Simulation summary

Compound  Space group  System  Theory  Remark  Result
Ti3ZnN  Pm-3m  dilute Cu solute  r2SCAN meta-GGA  it replaces Zn  enthalpy of solution at saturation 0.23 eV; ΔV on adding the solute -1.3 Å³ per solute atom
bismuth scandium oxide BiScO₄  Cmmm, orthorhombic  F_O center, Wyckoff position 4g (0.31, 0, 0), in equilibrium with the host's decomposition products  r²SCAN with HSE06 band edges  -  formation energy E_f of the defect with charge +1 for a Fermi level at the top of the valence band -1.11 eV; formation energy E_f of the defect with charge 0 for a Fermi level at the top of the valence band 0.63 eV
HfO2  Pca21  Mg on Hf's site next to Ta on Hf's site  r2SCAN meta-GGA  the host may rearrange around Mg_Hf–Ta_Hf(+2); a lower state of Mg_Hf–Ta_Hf(+2) may be missing; the host may rearrange around Mg_Hf(+1)  Eb (positive = bound) for Mg_Hf⁺¹ + Ta_Hf⁺¹ ⇌ (Mg_Hf-Ta_Hf)⁺² 0.49 eV
TiV2N  P4/nmm  (101) surface, ending in TiV over N  r2SCAN meta-GGA  -  mean in-plane tensile surface stress 1.1 N/m
ordered Hf₀.₇₅Zr₀.₂₅S₂  R3̄m, rhombohedral  Zr_Hf center, in the growth regime where the defect forms most readily  r²SCAN+rVV10 with HSE06 band edges  -  formation energy (EF = Eg/2) 0.04 eV
Sb₂F₇  P2₁/m, monoclinic  V_F center, Wyckoff 2e, fractional coordinates (0.85, 0.25, 0.79), defect formation energy minimized over allowed chemical potentials  r²SCAN+rVV10 with HSE06 band edges  further charges may be stable; From another starting structure this defect rearranged the whole cell, so a lower form exists, its energies are upper limits, and its levels may be wrong  formation energy E_f of the defect with charge +1 for a Fermi level at the top of the valence band -1.73 eV
Ba₂InSbO₆  Fm3̄m, cubic  Sn_In center, in the growth regime where the defect forms most readily  r²SCAN with HSE06 band edges  Its formation energy is below zero at every Fermi level, so either the crystal takes up this defect in bulk, or a competing phase that would limit it isn't listed  formation energy (EF = Eg/2) -1.46 eV
Mg2Ga2SeS4  P-3m1  Ga vacancy  HSE06 hybrid DFT  -  transition level ε(-1/-3) measured from the VBM 0.80 eV; transition level ε(-1/-3) measured down from the CBM 0.54 eV